Computed values

formula & space group & case & method & remark & core-level P 2p binding-energy shift (relative to the perfect crystal) [eV] & initial-state part of the P 2p shift (relative to the perfect crystal) [eV] & final-state (screening) part of the P 2p shift (relative to the perfect crystal) [eV] \\
\hline
zinc-blende InP & F-43m & Nb on In's site, charge +2, atom: P with 1 Nb at 2.40 Å and 3 In at 2.66 Å, 2.4 Å from the defect & r2SCAN ΔSCF & such values missed their lab check, which had only other elements; one k-point can split like atoms by about 0.3 eV & 0.63 & 0.65 & -0.02 \\